Computed values

crystal & space group & system & method & remark & result \\
\hline
tungsten chromium platinum nitride WCr2PtN & No. 123 & neutral Va_Pt, 40-atom supercell & r2SCAN & - & density of states within about 0.4 eV of the Fermi level 0.596 states/eV per atom; net spin moment of the cell 0.007 μB; largest spin moment on one atom 2.708 μB \\
magnesium zirconium titanium oxide Mg2ZrTiO6 & No. 146 & - & SevenNet-0+D3(BJ) (machine-learned potential) & - & shear modulus (Hill average) 75.81 GPa; Young's modulus (Hill average) 197.2 GPa; highest zone-centre vibration of the computed cell 732.9 cm⁻¹; energy of mixing from MgTiO3 and MgZrO3 in the R3c structure 13.34 meV/atom; Poisson's ratio (Hill average) 0.301; longitudinal speed of sound in a polycrystal 7.873 km/s \\
CsLaTe2 & R-3m & (11-20) surface, 4.7 Å film & PBEsol & - & surface energy 0.36 J/m2 \\
Pd2NiAg3Sn2 & Pm & - & HSE03 & - & density of states within about 0.4 eV of the Fermi level 0.356 states/eV per atom \\
PdSi2P3 & No. 44 & As_P (next to 2 Pd and 2 Si), substituted fraction x = 1/15 & rMS-RPBEl & doubtful: it includes the strain energy of another functional's geometry & substitution energy 0.24 eV \\
Sr3CaS4 & P4/mmm & (110) surface, 5.9 Å film & r2SCAN & - & ionization potential 4.80 eV \\
hafnium cobalt silicide HfCoSi & No. 129 & neutral Si_i, 24-atom supercell & TM & - & density of states within about 0.4 eV of the Fermi level 0.542 states/eV per atom \\
HfGeO4 & No. 18 & - & MS0 & doubtful: it includes the strain energy of another functional's geometry & formation energy -2.69 eV/atom \\